Simulation summary

Task: estimate the r2SCAN result for Ca2Pd3O8 [C2/m].
Answer: mean atomic volume 12.7 Å³ per atom

Q: What does r2SCAN give for ordered Ga0.5Al0.5P [P-4m2]?
A: The BTE-calculated LTC along the a axis at 300 K using r2SCAN is 57.21 W/m·K, the lattice thermal conductivity along the b axis at 300 K (BTE, r2SCAN) is 57.21 W/m·K, the phonon thermal conductivity along the c axis at 300 K from r2SCAN Boltzmann transport calculations is 43.25 W/m·K, the Λ at κ_cum/κL = 0.5 (r2SCAN phonon BTE, 300 K) is 323.0 nm, the average LTC at 300 K excluding isotope scattering, from r2SCAN Boltzmann transport calculations is 54.04 W/m·K and the τ_4ph⁻¹/τ_tot⁻¹ for heat-carrying modes (r2SCAN-BTE, T = 300 K) is 5.8 %.

Q: What does r2SCAN+rVV10 give for Y3MgAl2 [P-3m1]?
A: The red-green coordinate a* minus yellow-blue coordinate b* is 0.9.

Task: estimate the isotropic Eliashberg theory in r2SCAN result for ZrSc4N5 [I4/m] (spin-orbit: if heavy).
Answer: superconducting critical temperature Tc from the isotropic Eliashberg equations 0.0 K